DFT results

## In$_{2}$ZnCl$_{4}$ (space group C2/m, no. 12)
LDA results
softest optical mode frequency at q = 0 (negative if unstable): 40.37 cm⁻¹

## InLa$_{2}$S$_{4}$Cl (space group C2/m, no. 12)
PBEsol results
ΔE$_{f}$: -1.75 eV atom⁻¹

## LuInP2O8 (space group I-4m2)
vdW-DF results
ΔE$_{f}$: -2.45 eV atom⁻¹

## Bi$_{2}$SnSe$_{2}$Te$_{2}$ (space group R3m, no. 160), (0001) biaxial strain, ε = -1.6%
vdW-DF-cx results
E$_{strain}$: 3.530 meV/atom
avg. in-plane stress (+ = tension): -1.117 GPa

## ScBiSbInO$_{6}$ (space group R3, no. 146), at a pressure of 2 GPa
HSE06 results
mean atomic volume: 14.5 Å³/atom

## Cu3Au-type Pt$_{3}$Mn, (110) biaxial strain, ε = +1.6%
r2SCAN results
density ρ: 17.45 g/cm^3
⟨d$_{NN}$⟩: 2.730 Å
shortest center-to-vertex distance in the Pt coordination polyhedron: 2.730 Å
distance from platinum to the furthest atom in its first coordination sphere: 2.809 Å
out-of-plane strain normal to (110): -1.234 %

## NbHfSe$_{4}$ (space group P2/m, no. 10)
rVV10 results
bulk modulus B$_{0}$: 40 GPa

## Na$_{3}$Cs$_{3}$As$_{2}$ (space group R-3m, no. 166)
HSE06 results
computed band gap E$_{g}$: 0.74 eV